{"formula": "Ta3Co4Ge2Si2", "sg": "Immm", "case": "on the lattice of Zr3Co4Ge2Si2", "xc": "HISS", "theoretical bandgap [eV]": 0.00}
{"formula": "SnSi7C3Ge5", "sg": "R3m", "xc": "HISS", "theoretical bandgap [eV]": 0.00}
{"formula": "hexagonal AsLi₆Sb", "sg": "P6̄m2", "xc": "HSEsol", "theoretical bandgap [eV]": 0.82}
{"formula": "K3MgZn2As3O12", "sg": "C2", "xc": "PBEsol0", "theoretical bandgap [eV]": 5.86}